DFT results

crystal, case, functional, remark, Fermi level above the amorphous Al₂O₃ VBM at which charge states +1 and 0 have equal formation energy [eV]
O-deficient site (V_O) with added H close to the a-Al₂O₃/a-SiO₂ interface, "within non-crystalline Al₂O₃, 2.6 Å from interface no. 1", HISS, one site in one model; a metastable level in HSE06; the glass itself may hold the carrier; includes a wider rearrangement of the stack; the same calculation in HSE06 missed its lab check, 5.86